Simulation summary

Formula  Symmetry  System  Method  Remark  Result
quartz (silica)  P3221  Be_Si defect, M_tot = 0 μ_B at q = 0, M_tot = 1 μ_B at q = -1  r2SCAN meta-GGA  the spin is unsure; a lower electronic state was found; such energies were too low in their lab check  vertical emission energy for radiative capture of an electron by the defect in charge state 0 1.01 eV; vertical electron photoionization energy of the defect in charge state -1 6.36 eV; Eem for hole capture at q = -1 (vertical, if radiative) 0.25 eV; vertical absorption energy for exciting a valence band electron to the defect at charge 0 5.60 eV
wurtzite AlN alloyed with Zn and Hf at 8.33% and 8.33% of the cation sites, respectively  -  σ = 0, Al40Zn4Hf4N48 SQS (one configuration), homogeneous P reversal, wurtzite → h-BN-like → inverted wurtzite  DFT-LDA  the same calculation in r2SCAN+rVV10 missed its lab check; real films switch at far lower fields  theoretical intrinsic coercivity from the steepest slope of the polarization-reversal path, forward 21.3 MV/cm; intrinsic coercive field from max. dE/dP along the path, backward switching 21.0 MV/cm
the gas-phase reaction AuMe(NCMe) → AuMe + MeCN  -  NCMe: acetonitrile  a collision-limit estimate on ωB97M-V//PBE0-D3(BJ)  not checked against measurements  log10 k∞ (s⁻¹), upper bound, 200 °C 5.4; log10 k∞ (s⁻¹), upper bound, 300 °C 7.4; log10 k∞ (s⁻¹), upper bound, 400 °C 8.9
bare copper(111)  -  full inhibitor layer of 1-hexyne (bound by BuCCH → C6H9* + ½ H2), 1.48 nm² supercell, coverage of 6.1 molecules/nm²  r2SCAN+rVV10  -  average length of the C–Cu bonds anchoring the molecules to the surface 2.05 Å; mean Bader (QTAIM) charge of a molecule's largest adsorbed fragment -0.53 e; change in cell dipole moment relative to the uninhibited surface, positive with the positive end outward 1.99 e Å
beta-silicon nitride  -  C_Si-C_Si complex, charge -2, atom: N with 2 C at 1.45 Å and 1 Si at 1.79 Å, 1.5 Å from the defect  r2SCAN meta-GGA  -  N Bader charge q (ground state) -1.46 e; Δq_Bader(N) relative to the pristine bulk 0.85 e
Si–C bond-breaking reaction between H2O and the organosilicate low-k model compound SiF3-CH3 in the aqueous phase  -  associative mechanism, in pure water, 2 extra water molecules treated explicitly  DLPNO-CCSD(T)/CBS//B3LYP-D4 plus ωB97M-V/SMD solvation  this method missed its lab check  free energy of the pre-reaction complex with respect to the isolated reactants at 25 °C 27.6 kJ mol⁻¹; ΔG_TS1 relative to the sum of the isolated reactants (Si–O bond making, T = 25 °C) 33.9 kJ mol⁻¹; free energy of intermediate 1 (adduct) at 25 °C with respect to the separated reactants 31.9 kJ mol⁻¹; relative free energy of the second transition structure (H transfer) at 25 °C, with the sum of the isolated reactants set to zero 58.9 kJ mol⁻¹; Gibbs free energy of the second intermediate (adduct) relative to the separated reactants at 25 °C 58.3 kJ mol⁻¹; Gibbs energy of the third transition state relative to the separated reactants (Si-C breaks and 2 H transfers, 25 °C) 173.1 kJ/mol
the reaction CH2* + O* → CH* + OH* on Mo(110)  -  -  optB88-vdW//rev-vdW-DF2  not checked against measurements  ΔEr (each adsorbed species calculated separately) 0.35 eV
amorphous indium gallium zinc oxide with an atomic ratio of In:Ga:Zn = 1:1:2  -  O atom (bonded to 1 In, 1 Ga and 1 Zn; 2.61 Å from the defect) at interstitial H (charge -1; as a hydroxyl; nearest metals Ga at 2.4 Å, In at 2.6 Å, Zn at 2.9 Å, Ga at 3.1 Å and Ga at 3.3 Å)  LAK on r2SCAN geometries  such values missed their lab check; a learned potential made the glass; metals trap two of the electrons, and in HSE06 such forms are almost never as stable as charge +1; includes a lasting rearrangement of the glass; the sign means little, as η is near 1  ¹⁷O quadrupole coupling C_Q (eQV_zz/h) 4.19 MHz
MoP (20-21) twin boundary (WC type)  -  -  r2SCAN + Landauer transport  this method missed its lab check on pure metals' clean boundaries  area-specific resistance 1.72 fΩ m²; 1 − T̄ (T̄ = mean electron transmission probability) 52.2 %; Landauer conductance per unit area 0.3037 ×10¹⁵ S/m²
an O vacancy in amorphous In-Ga-Zn oxide (In:Ga:Zn = 2:1:3)  -  162-atom sample no. 3  HISS  a learned potential made the glass; not checked against measurements; a lower path may be missing  Em (long-range, from the deepest site), q = +2 1.48 eV
amorphous WO3, OH coverage 4.1 nm⁻² (native WOx model)  -  reaction Ru(C6H6)(chd) → Ru(C6H6)* + chd (Ru(C6H6)(chd) = (benzene)(1,3-cyclohexadiene)ruthenium), in-plane cell area 1.46 nm²  optB88-vdW//r2SCAN+rVV10  r2SCAN+rVV10 missed its lab check on barriers; a lower path may exist; from a constrained structure, not a true saddle; its electronic state is in doubt; may be too low, as electrons probably enter the slab's coarsely sampled conduction band; one patch of a glass that a learned potential made  activation energy from the adsorbed state 1.55 eV; apparent barrier (transition state vs. separated reactants) 0.40 eV
anion-substituted wurtzite Al0.67Sc0.33N with 4.17 C and 4.17 O atoms per 100 anion sites  -  0 GPa, Al32Sc16C2N44O2 quasirandom supercell, single configuration, one polar domain  DFT-LDA  the same calculation in r2SCAN+rVV10 missed its lab check  d33 piezoelectric coefficient 31.1 pm/V; d31 piezoelectric coefficient -10.8 pm/V; d15 piezoelectric coefficient -2.5 pm/V; d33,f with in-plane substrate clamping, along c 15.49 pm/V
O-precovered Ru(0001) (0.25 ML, hcp sites, 2×2)  -  Zn atom (in C2H5Zn; bonded to C, and to 3 Ru of the surface) of the adsorbed product of the step ZnEt2 → ZnEt* + Et*, surface concentration Γ = 0.99 nm⁻²  r2SCAN+rVV10  the product may have lower forms  d(Zn–C) 1.95 Å; minimum adsorbate–substrate bond length d(Zn–Ru) 2.59 Å; distance from Zn to the farthest surface Ru atom bonded to it 2.69 Å; vertical position with respect to the top non-H surface atom prior to adsorption 1.0 Å
CN on the Hf/N-terminated (100) surface of HfN  -  -  rev-vdW-DF2  the program warned about an electronic state  minimum adsorbate–surface C–Hf distance 2.39 Å; minimum adsorbate–surface N–Hf distance 2.37 Å; intra-adsorbate C–N bond length 1.19 Å
θ-tantalum nitride  P-6m2  at the r2SCAN equilibrium geometry  r2SCAN + spin-orbit coupling + Boltzmann transport with a constant relaxation time  the same calculation in r2SCAN missed its lab check on Hall coefficients for a constant mean free path; its Fermi surface is small, so slight doping could change this greatly  low-field ordinary Hall constant at 295 K for a field applied along the a direction (positive if hole-like) 1840 ×10⁻¹⁰ m³/C; 295 K low-field ordinary Hall coefficient (B along c, electrons negative, holes positive) 1490 ×10⁻¹⁰ m³/C; ordinary RH at 295 K (low-field limit, directional average, negative if electron-like) 1730 ×10⁻¹⁰ m³/C
MoOCl4-reacted AlN(0001) (N-H* → N-MoOCl3*, HCl byproduct) with an initial termination of NH2 on 3/4 and NH3 on 1/4 of the top Al sites  -  reaction MoOCl3* + H2 → MoHCl3(OH)*, in-plane cell area 1.00 nm²  r2SCAN+rVV10  the polar slab has an unscreened field; the precursor's own reaction is doubtful; the reference surface relaxed to a lower form  H–O separation at the saddle point for the bond that forms 1.11 Å; Mo–H separation at the saddle point for the bond that forms 1.93 Å; transition-state distance of the cleaved H-H bond 1.24 Å; lower bound on the imaginary frequency of the transition state 1205 cm⁻¹
3C-SiC  F-43m  Ni on Si's site, net spin 2 μB at charge 0 and 3 μB at charge -1  DD-r2SCAN  such values missed their lab check  spectral width of the emission at T = 0 K (e⁻ capture, initial q = 0) 0.35 eV; 0 K emission peak width (FWHM) for capture of a VBM hole by the -1 charge state 0.34 eV
Ge  P63/mmc  C on Ge's site at the I3 (T2) stacking fault on (0001), charge 0, relative to its site in the bulk  r2SCAN (VASP)  not checked against measurements  E_seg (hexagonal stacking, 1.2 Å from the fault midplane) 0.002 eV; site energy at 2.1 Å from the fault center (cubic stacking) -0.040 eV; site energy at 4.5 Å from the fault center (cubic stacking) -0.044 eV; E_seg (hexagonal stacking, 5.3 Å from the fault midplane) 0.009 eV; E_seg (hexagonal stacking, 11.1 Å from the fault midplane) 0.002 eV
amorphous Ga-Zn oxide (Ga:Zn = 1:5)  -  Zn atom (bonded to 4 O; 2.42 Å from the defect) at interstitial H (charge -1; as a hydroxyl; nearest metals Zn at 2.4 Å, Zn at 2.4 Å, Zn at 2.4 Å, Ga at 2.9 Å and Zn at 2.9 Å)  r2SCAN meta-GGA  such values missed their lab check; a learned potential made the glass; metals trap two of the electrons, and in HSE06 such forms are almost never as stable as charge +1; the sign means little, as η is near 1  zinc-67 quadrupolar coupling C_Q -17.0 MHz; EFG asymmetry parameter η 0.97
Mo at the Σ5 (210)[001] symmetric tilt grain boundary in fcc Rh  -  most stable site, one solute atom per 0.81 nm²  r2SCAN meta-GGA  -  solute-to-nearest-Rh distance for the Mo solute 2.33 Å; Bader charge on the Mo solute atom 1.07 e; Voronoi cell volume of the Mo solute 14.0 Å3
bcc Mo(001) / Si-terminated fluorite CoSi2(001) junction  -  stacking from bottom to top, 13:9 coincidence cell, strain ≤ 0.4%, close-packed rows rotated by 34° from one crystal to the next  r2SCAN meta-GGA  this method missed its lab check; an idealized interface; it has moments that may be an artifact  work of adhesion of CoSi2 on Mo 4.39 J m-2
α-In2Se3-structured Ga2Se3 single layer  -  biaxial strain: +2%, starting geometry for relaxation: polar, metal coordination: 4 (bottom), 6 (top)  DFT (PBEsol)  not checked against measurements  a 3.846 Å; thickness t between the top and bottom planes of atoms 6.23 Å; height of the middle anion above the metals' mean 0.388 Å; 2D sheet polarization normal to the plane (positive toward the top) -9.990 pC/m; step in the planar-averaged electrostatic potential, upper vacuum minus lower -1.128 V; mean in-plane 2D stress (positive if tensile) 2.28 N/m
hexagonal La2O3  P-3m1  interstitial C  HSE06 hybrid DFT  r2SCAN misplaces the host's 4f levels; a lower state may be missing; a charge may not be stable; the host's gap may be too narrow; this method missed its lab check  (−/0) thermodynamic transition level above the valence band edge 3.64 eV; (−/0) thermodynamic transition level below the conduction band edge 1.63 eV; (2−/−) thermodynamic transition level above the valence band edge 3.80 eV; (2−/−) thermodynamic transition level below the conduction band edge 1.47 eV
neutral complex [Ca(HPO4)(H2O)7] in water  -  dodecahedral, singlet, ligand bound by 1 phosphoryl O, protonated at phosphoryl O; ligand, in any protonation state: phosphate  ωB97M-V/SMD//B3LYP-D4 with no outer waters  -  Wiberg bond order from Ca to the ligand's phosphoryl O 0.06; minimum Ca–water Wiberg bond order 0.04; maximum calcium–water bond order (Wiberg) 0.06
one excess Ru atom in hydrogenated a-SiCN at 21 at.% H  -  Fermi level at the middle of the band gap  r2SCAN+rVV10 on r2SCAN geometries  not checked against measurements; the glass is a bond-switching model; the guest binds to a flaw of the glass in some cells  most stable charge state 0.00 e
aqueous [Co(SO4)(H2O)5]⁺  -  octahedral, singlet, ligand bound by 1 sulfuryl O; ligand, in any protonation state: sulfate  ωB97M-V/SMD//B3LYP-D4 with 12 explicit outer waters  -  net IAO charge on the outer-sphere waters 0.57 e
OH-covered wurtzite ZnO(0001) with 5.6 bridging OH groups per nm²  -  reaction O-H* + SnMe4 → O-SnMe3* + CH4 (first ligand exchange), in-plane supercell area 1.08 nm²  transition-state theory on rev-vdW-DF2//r2SCAN+rVV10  r2SCAN+rVV10 missed its lab check on barriers; the polar slab has an unscreened field  log10 of the rate constant in s⁻¹ from the adsorbed state at 100 °C 2.7; log10 of the rate constant in s⁻¹ from the adsorbed state at 200 °C 4.7; log10 of the rate constant in s⁻¹ from the adsorbed state at 300 °C 6.0; log10 of the rate constant in s⁻¹ from the adsorbed state at 400 °C 6.9
Nb2P5  Pnma  -  optB88-vdW//rev-vdW-DF2  not checked against measurements  formation energy from the elements (from solid Nb and black phosphorus) -0.59 eV/atom
the gas-phase reaction PH2(iPr) → PH2 + iPr  -  -  PBE0-D3(BJ)  -  P-C bond distance to the departing ligand in the reactant complex 1.862 Å; total WMBO to the leaving ligand 0.97; compliance-based force constant of the bond that breaks 260 N/m; Bader charge of the leaving ligand in the reactant -0.42 e; electronic bond dissociation energy without fragment relaxation 323 kJ mol⁻¹
gaseous B(OH2)  -  name: aquaboron  ωB97X-D3(BJ)  the neutral has a lower form  zero-point vibrational energy (ZPVE) 0.637 eV
a vacancy of N at the 180° domain wall on (10-10) in wurtzite GaN  -  the zigzag inversion boundary IDB*, charge +3, one defect per 99 Å² of wall  r2SCAN on r2SCAN+rVV10 geometries  not checked against measurements; uncorrected for its images' field, which can attract the wall  defect–wall interaction energy, with attraction counted as positive 0.459 eV; absolute value of the defect energy difference between the two domains 0.000 eV
ferroelectric orthorhombic hafnium oxide  -  Mo_Hf defect  r2SCAN meta-GGA  -  shortest Mo–O bond length, q = -3 2.08 Å; Mo dopant offset from the lattice site at q = -3 0.63 Å; shortest Mo–O bond length, q = -4 2.12 Å; Mo dopant offset from the lattice site at q = -4 0.70 Å